formula; symmetry; case; theory; remark; result
cyclopentadienyl overlayer on Mo₅Si₃(110) (Si-terminated); -; A = 1.01 nm²; rev-vdW-DF2; at best metastable in rev-vdW-DF2; "work function (6.0 per nm²) 4.20 eV; mean Bader charge per adsorbate (6.0 per nm²) -0.54 e"
4H-SiC; -; Be substituting for C (BeC), C site with quasi-cubic stacking, spin magnetic moments of 0 μB in the +2 charge state and 1 μB in the +1 charge state, with the +1 state in a metastable atomic configuration; HSE06; "it has rearranged away from the named sites; one charge is never the lowest (negative U)"; "transition level above valence band (+2/+1) 1.46 eV; transition level below conduction band (+2/+1) 1.69 eV"
t-HfO₂ (112) slab in vacuum (P42/nmc, 8 cation layers); -; indexed using lattice parameters 3.6, 3.6 and 5.2 Å, applied biaxial strain of -3%, nothing adsorbed; r2SCAN+rVV10; "the same calculation in HSE06 missed its lab check; it may have no barrier to the lower form; only metastable; the k-mesh can miss a band edge"; ionisation energy (from the bulk band edge, mean of both faces) 7.34 eV
elementary step Cp2ScCl_ads + AlH₂_ads → Cp2Sc_ads + AlH₂Cl_ads on the Al/Sc-terminated (111) facet of Al₃Sc; -; -; harmonic transition-state theory on optB88-vdW//rev-vdW-DF2; the same calculation in rev-vdW-DF2 missed its lab check on barriers; "log10 of the forward rate constant in s⁻¹ (200 °C, per site at unit coverages) 5.9; log10 of the forward rate constant in s⁻¹ (300 °C, per site at unit coverages) 7.0; log10 of the forward rate constant in s⁻¹ (400 °C, per site at unit coverages) 7.9; log10 of the backward rate constant in s⁻¹ (300 °C, per site at unit coverages) 10.9"
SnO2 (P42/mnm) with Se on 2.08% of the O sites (1.1×10²¹ cm⁻³); -; periodic array of neutral dopants, at the undoped r2SCAN lattice, site symmetry m, no spin-orbit coupling; TASK on r2SCAN geometries; "not checked against measurements; another form is close in energy, and other methods may prefer it"; "band velocity relative to the undoped band's (corrected for the array's band folding, conduction band, at the level that one electron per dopant would reach) 1; spectral weight kept by the unfolded band (conduction band, at the level that one electron per dopant would reach) 95 %; share of the band on Se (conduction band, at the level that one electron per dopant would reach) 2.0 %; share of the band on the replaced atom before doping (conduction band, at the level that one electron per dopant would reach) 0.9 %"
CaSi; Cmcm; C substituting for Si (CSi); PBEsol + defect scattering theory; not checked against measurements; residual resistivity in the dilute limit (averaged over directions) 11.4 μΩ cm per at.%
reaction Me-amd* → CH3NC(CH2)NCH3* + H* on Si-terminated CoSi2(111); -; Me-amd: N,N'-dimethylacetamidinate; harmonic transition-state theory on optB88-vdW//rev-vdW-DF2; the same calculation in rev-vdW-DF2 missed its lab check on barriers; "log10 of the forward rate constant in s⁻¹ (200 °C) 3.8; log10 of the forward rate constant in s⁻¹ (300 °C) 5.3; log10 of the forward rate constant in s⁻¹ (400 °C) 6.3; log10 of the backward rate constant in s⁻¹ (300 °C, per site at unit coverages) 7.2"
gaseous HfF2(OH); -; name: difluoro(hydroxo)hafnium; ωB97X-D3(BJ); -; "zero-point energy 0.429 eV; lowest harmonic wavenumber 49 cm-1; highest harmonic wavenumber 4025 cm-1"
InSb; -; O in an interstitial position (Oᵢ), atoms exchanged with reservoirs of the pure elements; r2SCAN+rVV10 with HSE06 band edges; "an unsure finite-size correction; a lower state may be missing; not checked against measurements"; "formation energy with Fermi level in mid gap -1.03 eV; most stable charge with Fermi level in mid gap 0.00 e"
AlN(0001) surface terminated by NH₂ on three quarters of the top Al and by NH₃ on the remaining quarter; -; "reaction N-H* + HfCp2Cl2 → N-Hf(C5H5)Cl2* + CpH (with that N pulled off the surface, so that the unit has no bond to the surface; HfCp2Cl2 = dichlorobis(cyclopentadienyl)hafnium), supercell area of 1.00 nm²"; rev-vdW-DF2//r2SCAN+rVV10; "r2SCAN+rVV10 missed its lab check on barriers; a higher saddle may lie on the way; a lower path may exist; the polar slab has an unscreened field"; "activation barrier (from the adsorbed state) 2.84 eV; transition-state energy (relative to the separated reactants) 2.20 eV"
melt-quenched amorphous InGaZnO₄ (quench rate 270 K/ps); -; Ga atom (bonded to 4 O at 1.82 to 1.90 Å), melt-quench model no. 8, without defects; LAK on r2SCAN geometries; "such values missed their lab check; a learned potential made the glass"; quadrupole coupling C_Q of ⁷¹Ga -17.6 MHz
zinc-blende-structured Al₀.₆₇Sc₀.₃₃N with 2.08 compensating cation vacancies per 100 cation sites and 2.08 compensating N vacancies per 100 N sites; -; unstressed, disorder represented by a single Al₃₁Sc₁₆N₄₇ quasirandom cell; HSE06 on r2SCAN+rVV10 geometries; not checked against measurements; energy relative to the wurtzite phase 139.4 meV per formula unit
reaction Al(CH3CH(CH2)CH3)* + H* → Al* + CH3CH(CH3)CH3* on Al-terminated Al3Ta(110); -; -; optB88-vdW//rev-vdW-DF2; this method puts whole depositions too far uphill; reaction energy (each species adsorbed separately) -0.65 eV
Si2Cl6 adsorbed on α-cristobalite SiO2(101) with 4.9 single silanols per nm²; -; coverage 0.61 per nm², intact; r2SCAN+rVV10; this method missed its lab check; adsorption energy (negative if bound) -0.60 eV
Mg + Te system (two neutral atoms in free space); -; unrestricted formalism, lowest electronic state obtained; scalar-relativistic r2SCAN; -; "expectation value of S² (0.6 Å apart) 0.25; expectation value of S² (0.7 Å apart) 0.00; expectation value of S² (0.8 Å apart) 0.00; expectation value of S² (0.9 Å apart) 0.00; expectation value of S² (1 Å apart) 0.00; expectation value of S² (1.1 Å apart) 0.00"
first transition state in the aqueous cleavage of the Ga-O bond of Ga(OH)2(H2O)-OIn(OH)2(H2O) (a cluster model of an oxide of In, Ga, Zn or Sn, such as IGZO or ITO) by H3PO4; -; "3 further explicit waters, etchant at 1 mol/L, a path on which the metal first binds the new group; at this point: Ga-O forms and H transfer"; B3LYP-D4/C-PCM; -; "Ga-O distance (bond to the leaving group) 1.951 Å; magnitude of the imaginary frequency 722 cm-1; Ga-O distance (forming bond) 2.171 Å; angle between the forming bond and the bond to the leaving group 85 degrees"
Sr-doped wurtzite ZnO with Sr on 16.7% of cation sites; -; unstressed, disorder represented by a single Zn₄₀Sr₈O₄₈ quasirandom cell; LDA; not checked against measurements; longitudinal sound speed along c at open circuit 5.81 km/s
regular Hf–O bond near the interface between amorphous In₂O₃ and amorphous HfO₂ on top of it; -; 2.0 Å into the amorphous HfO2 from interface 1, total charge 0, reaction: among the atoms of Hf-O + HF, a step that breaks O-H and forms O-H; RPBE + transition-state theory with a kT/h prefactor; "one path at one site in one model; a more direct path may be much lower; not checked against measurements"; "log10 of the zero-point-corrected forward rate per second (at 125 °C) 4.2; log10 of the zero-point-corrected forward rate per second (at 400 °C) 8.0; log10 of the zero-point-corrected reverse rate per second (at 125 °C) 8.8; log10 of the zero-point-corrected reverse rate per second (at 400 °C) 10.7"
La-doped wurtzite Al₀.₇₅Sc₀.₂₅N with La on 2.08% of cation sites; -; unstressed, disorder represented by a single Al₃₅Sc₁₂LaN₄₈ quasirandom cell; r2SCAN+rVV10; -; "mean Born effective charge of N (perpendicular to c) -2.74 e; mean Born effective charge of N (along c) -2.89 e"
P42/nmc tetragonal HfO₂, Nd on 6.25% of cation sites, compensating O vacancies on 1.56% of O sites; -; unstressed, disorder represented by a single Hf₃₀Nd₂O₆₃ quasirandom cell; LDA; "the same calculation in r2SCAN+rVV10 missed its lab check; the tetragonal cell is distorted, and is tetragonal only on average"; energy relative to the polar Pca21 phase 20.4 meV per formula unit
H-terminated Si(110); -; "reaction GeH3SiH3(g) + H* → SiH3* + GeH4(g) (exchange with a surface group; the molecule's Si atom gives one of its own H atoms to the leaving group, and takes the surface's) at a surface Si atom, simulation cell of area 1.25 nm²"; HSE06-D3(BJ)//r2SCAN+rVV10 with a ωB97M-V cluster correction; not checked against measurements; "activation barrier (from the adsorbed state) 2.01 eV; transition-state energy (relative to the separated reactants) 1.69 eV; reverse barrier (from the adsorbed products) 2.00 eV; overall barrier (largest rise from any state to a later one, desorption included) 2.01 eV"
OSG network (SiCOH) of composition Si₃₀C₁₀O₅₅H₃₀ with a third as many CH3 groups as silicon atoms; -; one Ne atom, passing through the bottleneck of one cell (ring of 13 Si and 13 O), centred 1.55 Å from the nearest atom of the undeformed glass, tightest contact Ne to H at 2.25 Å; rev-vdW-DF2 on r2SCAN+rVV10 geometries; "not checked against measurements; the glass is a bond-switching model"; "barrier to permeation (highest point of the easiest path through the glass, relative to the free gas) 0.26 eV; barrier to diffusion (highest point of the easiest path through the glass, relative to the lowest site) 0.35 eV"
surface reaction IrF₆(ads) + Si(ads) → IrF₅(ads) + SiF(ads) on Ir(211); -; -; rev-vdW-DF2; -; "Ir-F distance in the transition state (breaking bond) 2.37 Å; F-Si distance in the transition state (forming bond) 2.42 Å; magnitude of the transition state's imaginary frequency (rigid slab) 194 cm-1; net Bader charge on the adsorbate in the transition state -0.44 e; zero-point correction to the forward barrier -0.04 eV"
amorphous Si3N4 with 4.3 NH2 and 4.3 NH per nm²; -; "reaction C4H7O2* + H2 → nPrCOOH + H* at a full inhibitor layer of butanoic acid (bound by nPrCOOH + NH2* → C4H7O2* + NH3; 4.3 per nm²), 1.16 nm² cell"; r2SCAN+rVV10; "this method missed its lab check on layers' densities and losses; its edge-sharing tetrahedra may be unusually reactive; one patch of a glass that a learned potential made; the slab has a lower form"; "activation barrier (from the adsorbed state) 1.87 eV; transition-state energy (relative to the separated reactants) 1.78 eV; reaction energy (from the separated reactants to the adsorbed products) 0.40 eV; reaction energy (from the separated reactants to the separated products) 1.23 eV; desorption energy of the gaseous product 0.83 eV"